Simulation summary

## solid La(ptac)3(bipy), molecular crystal, P-1 symmetry, primitive-cell Z = 2, hypothetical structure with the Ce analogue as template
rev-vdW-DF2 results
mean La-O bond length: 2.466 Å
mean La-N bond length: 2.700 Å
shortest intermolecular O-H contact: 2.40 Å
shortest intermolecular C-H contact: 2.67 Å
shortest intermolecular C-C contact: 3.35 Å
shortest intermolecular La-C contact: 4.06 Å